r2SCAN meta-GGA run on Ni7As (Fm-3m) finished: N(E_F) = 0.89 per eV per atom
r2SCAN meta-GGA run on SrCa6O(PO4)4 (R-3m) finished: bulk modulus divided by modulus of rigidity = 2.10, speed of sound (longitudinal) = 6.97 km/s, transverse acoustic velocity = 3.76 km/s, average elastic wave velocity v_m = 4.20 km/s, Θ_D = 535 K, minimal lattice thermal conductivity (k_min) = 1.5 W/m-K
r2SCAN meta-GGA run on Pb3Zn3(TeO6)(PO4)2 (P321) finished: K_0 = 86 GPa
r2SCAN meta-GGA run on Ti3NbB4 (Pm) finished: mean imaginary dielectric constant ε₂ due to interband transitions at wavelengths of 800 to 2500 nm = 17